Computed values

CH₄ adsorption complex on clean Ta(110), adsorbed as the whole molecule, 0.81 per square nanometre | r²SCAN+rVV10 | deformation energy of the surface 0.00 eV | deformation energy of the adsorbate 0.00 eV | interaction energy of the deformed adsorbate and surface -0.13 eV | nonlocal dispersion term of the adsorption energy -0.10 eV | zero-point energy change on adsorption 0.01 eV | highest harmonic wavenumber of the adsorbate 3143 cm-1